We ran DFT-r2SCAN on TiVOs6B16 (P-6m2) and found that its ρ(300 K) for 8 nm × 8 nm wire from r2SCAN is 10.8 uOhm cm. We ran r2SCAN+rVV10 on monoclinic Sn2BNSe2 (#4) and found that its density is 5.04 g/cm3, its formation energy ΔEcp relative to the most competing phases is 39 meV per atom and its atomisation energy per atom is 4.66 eV/atom. We ran r2SCAN+rVV10 on rhombohedral Ba5Pd4Cu4 (#166) and found that its G is 11 GPa and its elastic modulus (E) is 29 GPa. When the (201) surface of GeSiB5 (C2/m) is calculated with r2SCAN+rVV10 (remark: may be polar), the specific surface energy is 2.62 J m-2. When hexagonal ZrRhBi (#186) is calculated with DFT-r2SCAN, the density is 10.21 g/cm3, the formation energy ΔEcp relative to the most competing phases is 29 meV per atom and the atomisation energy per atom is 5.28 eV/atom. When SnSbAs (P4/nmm) is calculated with DFT-r2SCAN, the atomic volume is 25.8 A^3/atom. We ran DFT-HSE06 on YAl3O6 (C2/m) and found that its calculated lowest direct bandgap is 6.78 eV and its calculated band gap including spin-orbit coupling is 6.73 eV. When rhombohedral PtS2 (#166) is calculated with r2SCAN+rVV10, the density is 7.23 g/cm3, the formation energy ΔEcp relative to the most competing phases is 9 meV per atom and the atomisation energy per atom is 4.53 eV/atom. In the lab, PtS2 (P-3m1) shows a density of 7.85 g/cm³ (300 K) and a cohesive energy of 4.25 eV per atom (heats of formation).